ThAsS (space group P4/nmm), (101) surface, 3.6 Å film; DFT-PBEsol; γ_surf: 1.03 J/m^2
V2Sn (space group #139), (110) slab, thickness t = 11.4 Å; SCAN+rVV10 (remark: doubtful: it includes the strain energy of another functional's geometry); γ_surf: 1.79 J/m^2
Mg2YAs2 (space group #164), (11-20) slab, thickness t = 10.7 Å; PET-MAD-S 1.6 (machine-learned potential); γ_surf: 0.92 J/m^2
V8Ru (space group #139), (110) slab, thickness t = 6.3 Å; WC (remark: doubtful: it includes the strain energy of another functional's geometry); γ_surf: 3.20 J/m^2
alumina (space group #15), (010) slab, thickness t = 11.5 Å; optB86b-vdW (remark: doubtful: it includes the strain energy of another functional's geometry); γ_surf: 1.85 J/m^2; vs experiment: Al2O3 (phase not stated): mean surface energy 0.905 J/m² (face)
V2Mo5 (space group #12), (001) slab, thickness t = 20.4 Å; DFT (r2SCAN); γ_surf: 3.45 J/m^2
Ta5W (space group #65), (010) slab, thickness t = 6.9 Å; DFT (r2SCAN); γ_surf: 2.65 J/m^2
Li2YO6I (space group R-3), (11-20) surface, 10.3 Å film; DFT-PBEsol; γ_surf: 1.35 J/m^2
Hf2Ga5 (space group P4/mbm), (100) surface, 4.7 Å film; DFT (LDA) (remark: doubtful: it includes the strain energy of another functional's geometry); γ_surf: 1.76 J/m^2
Fe2Pd8Sb (space group #12), (100) slab, thickness t = 6.7 Å; HSE03 (remark: doubtful: it includes the strain energy of another functional's geometry); γ_surf: 1.62 J/m^2
Hf4C3 (space group #166), (11-20) slab, thickness t = 6.5 Å; DFT (LDA) (remark: doubtful: it includes the strain energy of another functional's geometry); γ_surf: 3.42 J/m^2
Cs2PbBrI3 (space group #71), (001) slab, thickness t = 9.5 Å; DFT (r2SCAN); γ_surf: 0.08 J/m^2
Cd4HgSe5 (space group R3m), (11-20) surface, 4.3 Å film; DFT (r2SCAN); γ_surf: 0.27 J/m^2
copper germanide (space group #139), (100) slab, thickness t = 3.7 Å; DFT (r2SCAN); γ_surf: 1.28 J/m^2
MgLaY (space group I4mm), (100) surface, 3.7 Å film; DFT (r2SCAN); γ_surf: 0.97 J/m^2
Ca2AlF8 (space group #12), (100) slab, thickness t = 4.4 Å; mBEEF (remark: doubtful: it includes the strain energy of another functional's geometry); γ_surf: 0.73 J/m^2